According to r2SCAN ΔSCF on r2SCAN+rVV10 geometries, a C atom (bonded to H and 2 C, and to C of the surface) of intact adsorbed acetylacetone (enol) on bare diamond(100), with symmetric dimers (2×1) (coverage 0.99 per nm²) (remark: not checked against measurements; at best metastable, as a reacted form is lower) has a core-level C 1s binding-energy shift (relative to C bonded to H and 2 C in gaseous Hacac) of 0.13 eV, an initial-state part of the C 1s shift (relative to C bonded to H and 2 C in gaseous Hacac) of 1.80 eV and a final-state (screening) part of the C 1s shift (relative to C bonded to H and 2 C in gaseous Hacac) of -1.67 eV.
According to DFT (r2SCAN), Ga migration by the vacancy mechanism in NbB2 [P6/mmm] (on Nb's site, paired with a vacancy of Nb) (remark: not checked against measurements; the ideal crystal is unstable in this method) has a solute-vacancy binding energy (positive if they attract) of 0.51 eV.